Simulation summary

Crystal & Case & Method & Remark & Result \\
\hline
Ta at the Σ5 (310)[001] symmetric tilt grain boundary in bcc Mo & substituted for Mo, areal solute concentration 1.27 atoms/nm² & LAK + Landauer transport & the same calculation in r2SCAN missed its lab check on pure metals' clean boundaries; the solute hardly binds there; the solute's site lies off the boundary plane; may not be converged & solute contribution to the specific grain boundary resistance 0.033 fΩ m²; specific resistance 0.736 fΩ m²; mean reflection coefficient for electrons 46.5 %; areal Landauer conductance 0.6322 ×10¹⁵ S/m² \\
Cr(CO)$_{6}$ on clean NiAl(110) & adsorbed without dissociation, 1.08/nm² & r²SCAN+rVV10 & at best metastable, as a reacted form is lower in r2SCAN+rVV10 & shortest bond from adsorbate O to surface Al 1.97 angstrom; shortest bond from adsorbate C to surface Ni 1.81 angstrom; largest Δd(Cr-C) on adsorption 0.197 angstrom; largest Δd(C-O) on adsorption 0.100 angstrom \\
amorphous MoO3 with 4.1 OH per nm² (a model of molybdenum's native oxide) & tetrakis(dimethylamido)hafnium adsorbed on a full inhibitor layer of butanethiol (bound by BuSH + OH* → C4H9S* + H2O; 4.1 per nm²), less one molecule per cell,, 1.46 nm² cell & r²SCAN+rVV10 & not checked against measurements; one patch of a glass that a learned potential made & adsorption energy for molecular (undissociated) adsorption, negative if favourable -0.98 eV \\
Lu-doped layered hexagonal AlN (16.7% of cation sites, layers held flat) & cell and ions relaxed to zero stress, single Al$_{40}$Lu$_{8}$N$_{48}$ SQS cell & r²SCAN+rVV10 & not checked against measurements & unit-cell parameter a 3.383 angstrom; c-axis lattice parameter 4.308 angstrom \\
ZrO$_{2}$ (polar orthorhombic Pca2₁) doped with Mg on 3.12% of the cation sublattice and charge-balanced by vacancies on 1.56% of O sites & -3% biaxial strain relative to the polar phase's (001) plane, lowest-energy orientation for this phase, one Zr$_{31}$MgO$_{63}$ SQS cell & r²SCAN+rVV10 & - & cell volume per cation 33.32 Å³; mean of the two in-plane normal stresses (positive in tension) -5.3 GPa \\
bare Pt(111) & one impact of a neutral 6.8 eV Xe atom, incident at 45° from the normal, on a line that passes 1.71 Å from Pt at the top and 0.47 Å from Pt at the top, slab at 0 K, depths below the host's highest atom, negative above it & r²SCAN molecular dynamics & one trajectory, not a mean & E$_{kin}$ of the slab at 112.7 fs 0.33 eV; E$_{kin}$ of the slab at 134.2 fs 1.10 eV; E$_{kin}$ of the slab at 188.1 fs 0.98 eV; E$_{kin}$ of the slab at 238.8 fs 0.72 eV; E$_{kin}$ of the slab at 289 fs 0.92 eV; E$_{kin}$ of the slab at 339.5 fs 1.16 eV \\
anatase TiO$_{2}$ supercell of 8 formula units with 1 Zn substituting for Ti and 2 F for O & lowest-energy configuration in the search, zero-stress geometry, symmetry P$\bar{4}$2m, a ≤ b along the parent anatase axes & r²SCAN+rVV10 & not checked against measurements & cell parameter a 3.802 angstrom; length of lattice vector b 3.802 angstrom; c-axis lattice constant 9.542 angstrom; volume per formula unit 34.49 Å³ \\
hydroxylated ($\bar{1}$11)-oriented monoclinic HfO$_{2}$ surface with 2.3 × 10¹⁴ terminal and 2.3 × 10¹⁴ bridging OH per cm² & band of the C-H stretch of CH bonded to two C (5 modes per cell) at the reacting site after the step OH* + aniline → NHPh* + H2O, computational cell 1.3 nm² in area & rev-vdW-DF2 & not checked against measurements; the product may have lower forms & infrared intensity per cell for polarization perpendicular to the surface 6.5 km/mol \\
H-terminated Si$_{0.5}$Ge$_{0.5}$(100)-(2×1) (one H per dimer atom) & reaction Ge-H* + Si2H6 → Ge-SiH3* + SiH4, 1.22 nm² of surface per supercell & rev-vdW-DF2//r²SCAN+rVV10 & not checked against measurements; one random arrangement of the alloy & final-state energy with products adsorbed, relative to reactants at infinite separation -0.60 eV; ΔE, separated reactants → separated products -0.44 eV; desorption energy E$_{des}$ of the gas-phase product 0.17 eV \\
Cl atom loss from gaseous TiHCl$_{2}$ to form TiHCl & - & B2GP-PLYP-D3(BJ)//ωB97X-D3(BJ) & not checked against measurements & BDE(0 K) 4.66 eV \\
gaseous CuCl(PMe3)⁺ & doublet, cation of: chloro(trimethylphosphine)copper & ωB97X-D3(BJ) & - & ZPVE 3.175 eV \\
reactant complex of the gas-phase reaction Ru(chd)(CO)2 + Si(OH)(OSiH3)3 → RuH(OSi(OSiH3)3)(chd)(CO)2 & singlet; second reactant: a molecular model of a lone silanol; surface modeled: silica; chd: 1,3-cyclohexadiene & PW6B95-D3(BJ)//ωB97X-D3(BJ) & not checked against measurements & H(298 K) − ΣH(free reactants, 298 K) -120.8 kJ/mol \\
bare non-crystalline InGaZnO$_{4}$ & O atom (bonded to C, and to Ga of the surface) of intact adsorbed CO2, adsorbate coverage of 0.86 per nm² & HSE06 ΔSCF on r²SCAN+rVV10 geometries & not checked against measurements; one small patch, and a learned potential made the glass; a bond of the surface opens & chemical shift ΔE$_{b}$ of the oxygen 1s binding energy relative to oxygen bonded to carbon in CO$_{2}$ vapour -3.30 eV \\
the aqueous cleavage of the Si-N bond of Si(OH)3-NHSiF3 (a cluster model of silicon nitride) by OH⁻ & 3 further explicit waters, etchant at 1 mol/L, associative path & r²SCAN-D4/SMD//B3LYP-D4 & this method missed its lab check; a lower path may exist; ωB97M-V's Si-N barriers are far below those from measured etch rates & ΔG‡ at 25 °C (maximum rise in G from the reactants or any prior minimum) 81.5 kJ/mol; log10 of the pseudo-first-order Eyring rate constant per bond in s⁻¹ at 25 °C and 1 mol/L etchant -1.5 \\
gas-phase electron-impact dissociative ionization SeHF + e⁻ → F⁺ + SeH + 2e⁻ & - & PBE0-D3(BJ)//ωB97X-D3(BJ) & not checked against measurements & E$_{th}$ (thermochemical, 0 K) 20.63 eV \\
gas-phase dissociation AcOMe → CH3OC(O)CH2 + H & parent molecule: methyl acetate & CCSD(T)//ωB97X-D3(BJ) & not checked against measurements & BDE(0 K) 4.20 eV \\
wurtzite AlN with 16.7% Mg and 16.7% Ti on the cation sublattice & (0001) growth plane, -3% biaxial strain, disorder represented by a single quasi-random Al$_{32}$Mg$_{8}$Ti$_{8}$N$_{48}$ supercell & r²SCAN+rVV10 & - & mean BEC of N perpendicular to c -2.64 e; mean c-axis Born effective charge of N -2.77 e \\
(0001)-oriented α-Al$_{2}$O$_{3}$ with a hydroxylated surface, 15.3 bridge-bonded OH per nm² & reaction O-H* + SiPh(OMe)3 → O-SiPh(OMe)2* + MeOH (first ligand exchange), slab model with a 1.37 nm² lateral cell & r²SCAN+rVV10 & - & ΔZPE‡ (transition state minus adsorbed state) -0.13 eV; ΔZPE of the transition state relative to the separated reactants -0.12 eV; zero-point vibrational energy (ZPVE) correction to the adsorption energy of the reactant before it reacts 0.01 eV; ZPE(separated products) − ZPE(separated reactants) -0.06 eV \\
gas-phase dissociative ionization e⁻ + GaCl2(OiPr) → GaCl(OiPr)⁺ + Cl + 2 e⁻ & - & B2GP-PLYP-D3(BJ)//ωB97X-D3(BJ) & not checked against measurements & E$_{th}$ (thermochemical, 0 K) 11.60 eV \\
amorphous In-Zn oxide (In:Zn = 2:1) & O atom (bonded to 2 In and 2 Zn; 3.15 Å from the defect) at an O vacancy (charge 0; the missing O was bonded to 2 In and 2 Zn; nearest metals In at 1.7 Å, Zn at 2.2 Å, In at 2.4 Å, Zn at 2.6 Å and Zn at 3.3 Å) & r²SCAN & not checked against measurements; a learned potential made the glass; with the core hole its sign may differ & initial-state contribution to the O 1s binding energy shift from the average over O atoms in the defect-free film 0.41 eV; O 1s BE shift (initial state only, same atom, defective minus pristine) 0.14 eV \\
an intermediate of the gas-phase ligand exchange NbF5 + AlCl3 → NbClF4 + AlCl2F & singlet, with both the old and the new bonds & PBE0-D3(BJ)//ωB97X-D3(BJ) & not checked against measurements & H(298 K) − ΣH(free reactants, 298 K) -112.4 kJ/mol \\
rearranged form of bare β-Ga2O3(010), after adsorbing 14.6 H per nm² & removal of one surface atom as H2O(g), 1.37 nm² cell & rev-vdW-DF2//r²SCAN+rVV10 & not checked against measurements; a rebuilt layer, which a real surface needn't reach; an upper bound & energy of removal at the most favourable site found, using surface ligands where any are needed 0.56 eV \\
am-In$_{2}$O$_{3}$ & O atom (bonded to 4 In; 2.59 Å from the defect) at an O vacancy holding two H (charge +2; as one H on metal and a hydroxyl; the missing O was bonded to 4 In; nearest metals In at 2.0 Å, In at 2.3 Å, In at 2.4 Å, In at 3.0 Å and In at 3.7 Å) & r²SCAN & such values missed their lab check; a learned potential made the glass & C_Q(¹⁷O) -3.06 MHz; EFG asymmetry parameter η 0.36 \\
random bcc Mo$_{0.5}$Ti$_{0.5}$ at a shear displacement of b/2 on the (110) plane (b = 1/2[1$\bar{1}$1]) & neglecting segregation & r²SCAN & not checked against measurements; a lower, probably false magnetic state was set aside; this method probably overstates the magnetism & generalized stacking fault energy 877 mJ/m² \\